{"formula": "Ni4Cu3Zn", "sg": "I4/mmm", "xc": "MGGAC", "theoretical band gap [eV]": 0.00}